| Compound | System | Theory | Remark | Isotropic ⁵⁷Fe hyperfine coupling constant A$_{iso}$ [MHz] | Anisotropic ⁵⁷Fe hyperfine coupling constant b (A∥ = a + 2b) [MHz] |
|---|---|---|---|---|---|
| cubic yttrium oxide | point defect Fe$_\text{Y}$, charge 0, spin 5/2, on the Y site with 6 O at a mean 2.28 Å, about S6 symmetry, nucleus: Fe with 6 O at 2.12 to 2.13 Å, part of the defect and with the most spin | PBEsol on HSE06 geometries | transition-metal guests' couplings missed their lab check; the orbital term is left out, and may be large | -16.3 | -0.09 |